Computed values

BaK4Si3O9 (No. 40)
functional: r²SCAN
longitudinal e_max: 0.27 C/m2
maximum d_33 over all directions: 3.8 pC/N
maximum shear piezoelectric charge constant: 6.7 pC/N
hydrostatic charge coefficient d_h (absolute value): 0.7 pC/N
largest longitudinal piezoelectric voltage constant: 56.1 mV m/N
(k_t²)_max: 1.1 %